| formula | system | theory | remark | result |
|---|---|---|---|---|
| clean, adatom-reconstructed silicon(111)-2×2 surface | band of the symmetric Si-H stretch of SiH2 bonded to Cl and Si (one mode per cell) at the reacting site after the step SiH2Cl2(g) → SiH2Cl* + Cl* (at an adatom and the nearest rest atom (bare Si and bare Si)), 1.5 nm² per periodic cell | rev-vdW-DF2 | not checked against measurements; the product may have lower forms | out-of-plane IR intensity per cell 6.6 km/mol |
| α-cristobalite SiO2(101) slab bearing 4.9 single silanols (≡Si-OH) per square nanometer of surface | band of the bend of OH bonded to Si (the higher in wavenumber of 2 such; one mode per cell) at the reacting site after the step O-SiMe3* + ZnEt2 → O-ZnEt* + SiMe3Et (earlier: SiMe3(NMe2) binds at O-H and loses NMe2 as HNMe2), 1.6 nm² per periodic cell | GGA-PBEsol | not checked against measurements; the product may have lower forms; rough, from few k-points | IR intensity per cell summed over both in-plane directions 63 km/mol |
| uncovered (0001) face of ruthenium | band of the C-C stretch of CH3 bonded to C (one mode per cell) at the reacting site before the step Et* + H* → C2H6 (earlier: C2H6 dissociates at a bond to H), 1.0 nm² per periodic cell | r²SCAN+rVV10 | not checked against measurements | out-of-plane IR intensity per cell 0.7 km/mol |
| amorphous InGaZnO4 with no adsorbates | band of the Ga-O stretch of O bonded to Al and Ga (mixed with the Al-O stretch of O bonded to Al and Ga; one mode per cell) at the reacting site after the step AlMe2* → AlMe* + Me* (earlier: AlMe3 monomer dissociates at its bond to Me), 1.2 nm² per periodic cell | r²SCAN+rVV10 | not checked against measurements; one small patch, and a learned potential made the glass; the product may have lower forms | out-of-plane IR intensity per cell 4.3 km/mol |
| bare Al(111) | band of the symmetric N-C stretch of CH3 bonded to N (one mode per cell) at the reacting site after the step SiMe3* → SiMe2* + Me* (earlier: SiMe3(NMe2) dissociates at its bond to NMe2), 1.1 nm² cell | GGA-PBEsol | not checked against measurements; the product may have lower forms | out-of-plane IR intensity per cell 11 km/mol |
| uncovered (110) face of molybdenum | band of the umbrella of CH3 bonded to three Mo (mixed with the antisymmetric deformation of CH3 bonded to three Mo; one mode per cell) at the reacting site after the step OMe* → O* + CH3* (earlier: OMe is adsorbed alone), 1.1 nm² per periodic cell | r²SCAN+rVV10 | not checked against measurements; the product may have lower forms | out-of-plane IR intensity per cell 9.6 km/mol |
| hydroxylated alpha-Al2O3 (0001) carrying 15.3 × 10¹⁴ bridging OH/cm² | band of the twist of CH2 bonded to two C (one mode per cell) at the reacting site after the step O-H* + Si(nPr)Cl3 → O-Si(nPr)Cl2* + HCl, 1.4 nm² per periodic cell | r²SCAN+rVV10 | not checked against measurements; the product may have lower forms | out-of-plane IR intensity per cell 0.0 km/mol |
| NH2/NH-terminated β-Si3N4(10-10) (4.5 NH2 nm⁻², 4.5 NH nm⁻²) | band of the umbrella of CH3 bonded to Si (3 modes per cell) at the reacting site after the step N-H* + SiMe3(NMe2) → N-SiMe3* + HNMe2, 1.3 nm² per periodic cell | r²SCAN+rVV10 | not checked against measurements; the product may have lower forms | out-of-plane IR intensity per cell 36 km/mol |